Calculated properties

At the transition-state theory on HSE06-D3(BJ)//r2SCAN+rVV10 level, the reaction O-Co(EtCp)* + H2O → O-Co(OH)* + EtCpH (co-reactant's ligand exchange; following O-H* + Co(EtCp)2 → O-Co(EtCp)* + EtCpH; the grafted Co is bonded to one O and one OH of the surface) on α-cristobalite SiO2(101) with 4.9 single silanols per nm² (1.63 nm² cell) (remark: r2SCAN+rVV10 missed its lab check on barriers; a spin crossing wasn't calculated; the products lie above the transition state) shows a decadic logarithm of the rate per available site in 1/s, from the gas phase over the barrier, at 1 Torr and 100 °C of -0.9, a decadic logarithm of the rate per available site in 1/s, from the gas phase over the barrier, at 1 Torr and 200 °C of -0.3, a decadic logarithm of the rate per available site in 1/s, from the gas phase over the barrier, at 1 Torr and 300 °C of 0.1 and a decadic logarithm of the rate per available site in 1/s, from the gas phase over the barrier, at 1 Torr and 400 °C of 0.4.

At the transition-state theory on HSE06-D3(BJ)//r2SCAN+rVV10 with a ωB97M-V cluster correction level, the etch step (*Ge)Si(OH)3 + H2O(g) → *GeH + Si(OH)4(g) (H2O breaking the last Si-Ge back bond) on Ge(111):H (1 H per top Ge) (1.25 nm² cell) (remark: r2SCAN+rVV10 missed its lab check on barriers) shows a log base 10 of the number of barrier crossings per second per open site from the gas at 25 °C and 1 Torr of -12.1, a log base 10 of the number of barrier crossings per second per open site from the gas at 250 °C and 1 Torr of -6.1, a log base 10 of the number of barrier crossings per second per open site from the gas at 600 °C and 1 Torr of -2.8, a common logarithm of the rate coefficient in s⁻¹ for crossing the barrier from the adsorbed state at 25 °C of -8.4, a common logarithm of the rate coefficient in s⁻¹ for crossing the barrier from the adsorbed state at 250 °C of 0.4 and a common logarithm of the rate coefficient in s⁻¹ for crossing the barrier from the adsorbed state at 600 °C of 5.0.